DFT results

Calculations on TaW2B4 in Immm with DFT-r2SCAN yield a ΔEf of -0.51 eV atom⁻¹.
Calculations on Zr6Au2O in P21/c with DFT-r2SCAN yield a ΔEf of -0.94 eV atom⁻¹.